Computed values

At the PBEsol level, monoclinic (P21/c) HfO2 with Zr on 75% of the cation sites (stress-free, one quasi-random Zr24Hf8O64 cell) (remark: not checked against measurements) shows an average ion-clamped dielectric constant ε$_∞$ of 5.22.
At the LDA level, In,Nb-codoped polar orthorhombic Hf$_{0.5}$Zr$_{0.5}$O$_2$ (Pca2₁) with 12.5% In and 12.5% Nb on the cation sites (zero stress, one Hf$_{12}$Zr$_{12}$In$_4$Nb$_4$O$_{64}$ special quasirandom structure (SQS)) (remark: not checked against measurements) shows an average ion-clamped dielectric constant ε$_∞$ of 5.54.
At the LDA level, Y,Gd-codoped m-Hf$_{0.5}$Zr$_{0.5}$O$_2$ (P21/c), 6.25% Y and 6.25% Gd per cation site, compensating V_O on 3.12% of O sites (zero stress, one Hf$_{14}$Zr$_{14}$Y$_2$Gd$_2$O$_{62}$ special quasirandom structure (SQS)) (remark: not checked against measurements) shows an average ion-clamped dielectric constant ε$_∞$ of 4.99.
At the PBEsol level, Al,Ga-codoped m-ZrO$_2$ (P21/c), 6.25% Al and 6.25% Ga per cation site, compensating V_O on 3.12% of O sites (zero stress, one Zr$_{28}$Al$_2$Ga$_2$O$_{62}$ special quasirandom structure (SQS)) (remark: not checked against measurements) shows an average ion-clamped dielectric constant ε$_∞$ of 5.09.
According to r2SCAN+rVV10, the tetragonal polymorph of HfO$_2$ (P42/nmc) with 12.5% of its cation sites taken by La and 6.25% by W (zero stress, one Hf$_{26}$La$_4$W$_2$O$_{64}$ special quasirandom structure (SQS)) (remark: not checked against measurements; the tetragonal cell is distorted, and is tetragonal only on average) has an average ion-clamped dielectric constant ε$_∞$ of 4.76.
According to PBEsol, t-phase (P42/nmc) Hf$_{0.5}$Zr$_{0.5}$O$_2$ with Al and Y dopants on 6.25% and 6.25% of the cation sites and compensating vacancies on 3.12% of the O sublattice (zero stress, one Hf$_{14}$Zr$_{14}$Al$_2$Y$_2$O$_{62}$ special quasirandom structure (SQS)) (remark: not checked against measurements; the tetragonal cell is distorted, and is tetragonal only on average) has an average ion-clamped dielectric constant ε$_∞$ of 5.11.
At the r²SCAN level, monoclinic (P21/c) HfO2 with Ti on 12.5% of the cation sites (stress-free, one quasi-random Hf28Ti4O64 cell) (remark: not checked against measurements) shows an average ion-clamped dielectric constant ε$_∞$ of 4.80.
At the HSE06 level, polar orthorhombic (Pca21) ZrO2 with Lu on 12.5% of the cation sites and Nb on 12.5% of the cation sites (stress-free, one quasi-random Zr24Lu4Nb4O64 cell) (remark: not checked against measurements) shows an average ion-clamped dielectric constant ε$_∞$ of 4.73.
At the PBEsol level, the tetragonal (P42/nmc) phase of HfO$_2$ doped with Sr on 3.12% of cation sites, with 1.56% of the O sites vacant for charge compensation (epitaxially strained to the (001) plane of the polar phase at -3% biaxial strain, in its own lowest-energy orientation, single Hf$_{31}$SrO$_{63}$ SQS) (remark: not checked against measurements; the tetragonal cell is distorted, and is tetragonal only on average) shows an average ion-clamped dielectric constant ε$_∞$ of 5.10.
At the LDA level, Sr,Mo-codoped polar orthorhombic ZrO$_2$ (Pca2₁) with 6.25% Sr and 6.25% Mo on the cation sites (zero stress, one Zr$_{28}$Sr$_2$Mo$_2$O$_{64}$ special quasirandom structure (SQS)) (remark: not checked against measurements) shows an average ion-clamped dielectric constant ε$_∞$ of 5.70.
According to r²SCAN, lanthanum- and cerium-doped Pca2_1 ZrO$_2$ with the two dopants on 12.5% and 6.25% of the cation sites respectively and 3.12% of the O sites vacant for charge compensation (zero stress, one Zr$_{26}$La$_4$Ce$_2$O$_{62}$ special quasirandom structure (SQS)) (remark: not checked against measurements; the polar phase is strongly distorted) has an average ion-clamped dielectric constant ε$_∞$ of 5.06.
According to PBEsol, Ti-doped t-ZrO$_2$ (P42/nmc, 18.8% Ti on cation sites) (zero stress, one Zr$_{26}$Ti$_6$O$_{64}$ special quasirandom structure (SQS)) (remark: not checked against measurements; the tetragonal cell is distorted, and is tetragonal only on average) has an average ion-clamped dielectric constant ε$_∞$ of 5.79.